Calculated properties

Q: What does PET-OMat-S (machine-learned potential) give for the (111) surface of NbCd3 (Pm-3m) (7.3 Å film)?
A: The surface energy is 1.25 J/m².